Simulation summary

Y2O2Se (yttrium oxyselenide) [P-3m1], +2% uniaxial strain along [0001] | HSE06@PBE | calculated band gap E_g: 3.04 eV
Mg2Zn5O7 [R3m], +1% biaxial strain in the (10-10) plane | rigid-ion Morse (force field) | strain energy E_s: 1.241 meV per atom | mean biaxial stress (tension positive): 1.683 GPa
NdMnSi3 [P63/mmc] | PBE | unit-cell parameter a: 5.904 Å | c lattice constant: 5.536 Å
Te [P3121] | r2SCAN | lowest zone-center optical phonon frequency (negative if imaginary): 83.87 cm⁻¹
W3Mo5 [C2/m], +6.75% shear strain between [001] and [010] | PBEsol | mean nearest-neighbour distance: 2.669 Å | shortest center-to-vertex distance in the W coordination polyhedron: 2.670 Å | largest W–ligand distance in the first coordination shell: 2.772 Å
1T-platinum(IV) selenide | vdW-DF-C09 | bulk modulus: 64 GPa
BaCa2Ti3O9 [Cmmm], +1.5% biaxial strain in the (100) plane | PBEsol | calculated minimum direct energy gap: 1.914 eV
BaPbZr2O6 [Cm] | LDA (remark: doubtful: it includes the strain energy of another functional's geometry) | ΔE_f: -3.22 eV/atom